ordered W0.5Mo0.5CrRh3 (Amm2, No. 38) / DFT-r2SCAN / formation enthalpy: -0.19 eV per atom
BaLaPt2 (Fm-3m, No. 225) / DFT-PBE / formation enthalpy: -0.83 eV per atom
Ac4Cu3TeO12 (P-1, No. 2) / DFT-r2SCAN / formation enthalpy: -2.37 eV per atom
Mn2VO5 (C2/c, No. 15) / r²SCAN+U / formation enthalpy: -2.11 eV per atom
Ti2FeCoSb2 (P-4m2, No. 115) / DFT-PBE / formation enthalpy: -0.50 eV per atom
LiTiPdGa (F-43m) / DFT-HSE06 / formation enthalpy: -0.64 eV per atom
LiCuO2 (C2/m, No. 12) / DFT-PBEsol / formation enthalpy: -1.13 eV per atom
La3S4 (I-43d, No. 220) / DFT-PBE / formation enthalpy: -2.17 eV per atom [observed: formation enthalpy -401 kcal/mol (298 K)]
Zr2O(PO4)2 (C2/m, No. 12) / DFT-r2SCAN / formation enthalpy: -3.09 eV per atom
LiCaH3 (R-3c, No. 167) / r²SCAN+rVV10 / formation enthalpy: -0.59 eV per atom
Rb2Ge3O7 (R-3, No. 148) / DFT-HSE06 / formation enthalpy: -1.70 eV per atom
WCoSi (Cmcm, No. 63) / DFT-r2SCAN / formation enthalpy: -0.35 eV per atom
KAu (P63/mmc) / BEEF-vdW / formation enthalpy: -0.41 eV per atom
VCoAs2 (P-3m1, No. 164) / DFT-r2SCAN / formation enthalpy: -0.43 eV per atom
SrMg2As2 (P-3m1, No. 164), NSP calculation / DFT-r2SCAN / formation enthalpy: -1.16 eV per atom
CoMnFe2O6 (R3) / DFT-r2SCAN / formation enthalpy: -1.67 eV per atom
ScSeCl (Pmmn, No. 59) / DFT-PBE / formation enthalpy: -1.92 eV per atom
Na2BaBi2O5 (P1) / r²SCAN+rVV10 / formation enthalpy: -1.78 eV per atom
LiVO2 (I41/a, No. 88) / DFT-HSE06 / formation enthalpy: -2.58 eV per atom
RbNi2P (Pmmn, No. 59) / DFT-PBE / formation enthalpy: -0.35 eV per atom
chalcopyrite-type BeSiP2 / r²SCAN+rVV10 / formation enthalpy: -0.45 eV per atom
Ca2YGe2Si2 (P42/nmc, No. 137) / DFT-r2SCAN / formation enthalpy: -0.64 eV per atom
Sr2TiGeO6 (Fm-3m, No. 225) / DFT-r2SCAN / formation enthalpy: -2.98 eV per atom
Li10Si2As (P-6m2, No. 187) / DFT-PBE / formation enthalpy: -0.33 eV per atom
As4TeSeS3 (P21, No. 4) / r²SCAN+D4 / formation enthalpy: -0.10 eV per atom
Li3Mn2Fe3O8 (P2) / DFT-r2SCAN / formation enthalpy: -1.88 eV per atom
Cs2CuAlF6 (R-3m, No. 166) / DFT-r2SCAN / formation enthalpy: -3.01 eV per atom
LiYbAs (P-62m) / DFT-r2SCAN / formation enthalpy: -1.21 eV per atom
GeAs (C2/m, No. 12) / r²SCAN+D4 / formation enthalpy: 0.10 eV per atom
ZrMnBe4 (F-43m) / DFT-r2SCAN / formation enthalpy: -0.17 eV per atom
NaPb3 (P63/mmc, No. 194) / DFT (LDA) / formation enthalpy: -0.12 eV per atom
CrTi2O6 (C2/m, No. 12) / r²SCAN+U+rVV10 / formation enthalpy: -2.82 eV per atom